Calculated properties

When the neutral O self-interstitial in KCdN3O6 [No. 146] (33-atom simulation cell) is calculated with HSE06, the calculated widest DOS gap near the Fermi level EF is 3.985 eV and the calculated occupied-unoccupied gap is 3.985 eV. We ran SCAN on Si4CGe3 [No. 25] and found that its electronic density of states near the Fermi level (within about 0.4 eV) is 0.066 states/eV per atom. When Cs3Bi3S3TeSe2 [No. 8] is calculated with MACE-MPA-0 (machine-learned potential), the average volume per atom is 34.5 Å^3/atom. When CaLaSe2 [I41/amd] is calculated with r2SCAN+SOC, the electronic density of states near the Fermi level (within about 0.4 eV) is 0.385 states/eV per atom.